First-principles data

With HSE06, we obtain for Tc incorporated on the Si sublattice in 4H-silicon carbide (4H polytype, charge +1, spin 1, on the quasi-cubic site of Si, about C3v symmetry, nucleus: Si with 4 C at 1.88 to 1.90 Å, 3.15 Å from the atom with the most spin, mean of 9 alike) (remark: the isotropic part lacks core polarization) an isotropic ²⁹Si hyperfine coupling a of -19.5 MHz and an axial ²⁹Si hyperfine coupling b (A∥ = a + 2b) of -1.99 MHz.
With r2SCAN molecular dynamics, we obtain for the recoil ejection of ZnBr from the surface of surface of amorphous InGaZnO₄, initially bare, where 0.9 O per nm² are each replaced by 2 Br (outward-normal kick to the whole ZnBr group incl. shared ligands, 2 Zn-O, 1 Zn-Br and 1 Br-Zn bonds to the surface, Zn 1.53 Å below the highest atom, 1.16 nm² cell, 0 K, one trajectory, 12.58 eV recoil) (remark: a learned potential made the glass) a kinetic energy of the ZnBr along the normal (at 106.15 fs) of 4.36 eV, a kinetic energy of the ZnBr along the normal (at 130.15 fs) of 3.07 eV, a kinetic energy of the ZnBr along the normal (at 157.14 fs) of 2.18 eV and a kinetic energy of the ZnBr along the normal (at 187.14 fs) of 1.88 eV.